Computed values

## monoclinic Mg3Zn5O8 (No. 6)
rigid-ion Morse (force field) results
E_mix (ref. ZnO and MgO, both R3m): -0.348 meV/atom